* amorphous In58Sn33Ga9 oxide: r2SCAN+rVV10 (remark: a learned potential made the glass) harmonic specific heat at 100 K 0.163 J/(g K), harmonic specific heat at 150 K 0.239 J/(g K), harmonic specific heat at 200 K 0.297 J/(g K), harmonic specific heat at 250 K 0.340 J/(g K), harmonic specific heat at 300 K 0.371 J/(g K), harmonic specific heat at 400 K 0.411 J/(g K)
* a-Si0.85Ti0.15O2: r2SCAN+rVV10 (remark: a learned potential made the glass) average BEC of O -1.70 e, average BEC of Si 3.35 e, average BEC of Ti 3.68 e
* amorphous Si54C46 at 2.253 g/cm³: r2SCAN+rVV10 (remark: a learned potential made the glass; this method failed its lab check; its conductivities tend to be low) k_AF (T = 100 K) 0.392 W/m-K, k_AF (T = 150 K) 0.600 W/m-K, k_AF (T = 200 K) 0.740 W/m-K, k_AF (T = 250 K) 0.833 W/m-K, k_AF (T = 400 K) 0.972 W/m-K, k_AF (T = 500 K) 1.01 W/m-K
* a-Hf0.72Al0.28O1.86: r2SCAN+rVV10 (remark: a learned potential made the glass; this method failed its lab check; its conductivities tend to be low) k_AF (T = 100 K) 0.383 W/m-K, k_AF (T = 150 K) 0.550 W/m-K, k_AF (T = 200 K) 0.683 W/m-K, k_AF (T = 250 K) 0.784 W/m-K, k_AF (T = 400 K) 0.951 W/m-K, k_AF (T = 500 K) 1.00 W/m-K
* a-Si0.53Al0.39Ti0.08O1.805: a learned potential density ρ 2.441 g/cc, number density 70.944 atoms/nm³, coordination number averaged over all cations 4.143
* amorphous Ta73Zn18W9 oxide: r2SCAN with HSE06's shift (remark: a learned potential made the glass) theoretical Tauc bandgap E_g 4.551 eV, optical constant n at 633 nm 2.042
* a-Sb22Te78: r2SCAN with HSE06's shift (remark: a learned potential made the glass) optical constant n at 1550 nm 5.227
* a-Si0.37Al0.33La0.3O1.685: r2SCAN+rVV10 (remark: a learned potential made the glass; this method failed its lab check; its conductivities tend to be low) k_AF (T = 100 K) 0.368 W/m-K, k_AF (T = 150 K) 0.504 W/m-K, k_AF (T = 200 K) 0.600 W/m-K, k_AF (T = 250 K) 0.669 W/m-K, k_AF (T = 400 K) 0.786 W/m-K, k_AF (T = 500 K) 0.826 W/m-K
* a-Zr0.44Hf0.37Ta0.19O2.095: r2SCAN (remark: a learned potential made the glass) dielectric constant κ (static) 23.043
* a-C–H (73 at.% C and 27 at.% H, 2.521 g/cc): r2SCAN+rVV10 (remark: a learned potential made the glass; the glass is under strong stress; this method failed its lab check; its conductivities tend to be low) k_AF (T = 100 K) 0.399 W/m-K, k_AF (T = 150 K) 0.731 W/m-K, k_AF (T = 200 K) 1.06 W/m-K, k_AF (T = 250 K) 1.36 W/m-K, k_AF (T = 400 K) 2.00 W/m-K, k_AF (T = 500 K) 2.27 W/m-K
* a-Ga<sub>28.6</sub>Ge<sub>9.5</sub>O<sub>61.9</sub>: r2SCAN+rVV10 (remark: a learned potential made the glass) κ_min (Cahill-Pohl, 300 K) 1.0 W/m-K, high-T Cahill-Watson-Pohl minimum thermal conductivity 1.2 W/m-K, longitudinal speed of sound 5.36 km s⁻¹, transverse sound speed c_T 2.86 km s⁻¹
* Co27Ta15W58 amorphous alloy: r2SCAN (remark: a learned potential made the glass) harmonic specific heat at 500 K 0.164 J/(g K), harmonic specific heat at 600 K 0.165 J/(g K)
* a-AlBaSrOxNy (Al:Ba:Sr = 76:12:12, O:N = 69:31): r2SCAN+rVV10 (remark: a learned potential made the glass; this method failed its lab check; its conductivities tend to be low) k_AF (T = 100 K) 0.374 W/m-K, k_AF (T = 150 K) 0.562 W/m-K, k_AF (T = 200 K) 0.701 W/m-K, k_AF (T = 250 K) 0.803 W/m-K, k_AF (T = 400 K) 0.972 W/m-K, k_AF (T = 500 K) 1.03 W/m-K
* amorphous Zr68P19Si8Pt5: r2SCAN (remark: a learned potential made the glass) harmonic specific heat at 100 K 0.187 J/(g K), harmonic specific heat at 150 K 0.239 J/(g K), harmonic specific heat at 200 K 0.265 J/(g K), harmonic specific heat at 250 K 0.280 J/(g K), harmonic specific heat at 300 K 0.289 J/(g K), harmonic specific heat at 400 K 0.299 J/(g K)
* a-Zr0.38Ta0.37Ti0.25O2.185: r2SCAN+rVV10 (remark: a learned potential made the glass) density ρ 6.110 g/cc, Young's modulus of elasticity 110.206 GPa, average number of nearest neighbors per cation 6.031, mean bond length ⟨d⟩ 2.035 Å, ΔE_form -3.311 eV per atom
* a-Si0.67Li0.33O1.505: r2SCAN+rVV10 (remark: a learned potential made the glass) average BEC of Li 1.05 e, average BEC of O -1.64 e, average BEC of Si 3.16 e